According to r²SCAN+U, Co6Zn4MgO16 (Cm) has a mean Bader charge (Mg) of 1.76 e, a mean Bader charge (Zn) of 1.35 e, a mean Bader charge (Co) of 1.61 e and a mean Bader charge (O) of -1.05 e.